compound	space group	theory	volume [Å³ per atom]
orthorhombic GeSi2O6	C222, #21	DFT (PBE)	14.9